formula; case; method; remark; electron binding energy of occupied level 7, numbered downward from the highest with degenerate levels taken together [eV]; electron binding energy of occupied level 8, numbered downward from the highest with degenerate levels taken together [eV]; electron binding energy of occupied level 9, numbered downward from the highest with degenerate levels taken together [eV]; electron binding energy of occupied level 10, numbered downward from the highest with degenerate levels taken together [eV]; electron binding energy of occupied level 11, numbered downward from the highest with degenerate levels taken together [eV]; electron binding energy of occupied level 12, numbered downward from the highest with degenerate levels taken together [eV]
gaseous Ru(allyl)2(CO); name: bis(allyl)(carbonyl)ruthenium; G0W0@ωB97X-D3(BJ)//ωB97X-D3(BJ); not checked against measurements; 11.9; 13.3; 13.4; 13.7; 14.6; 14.7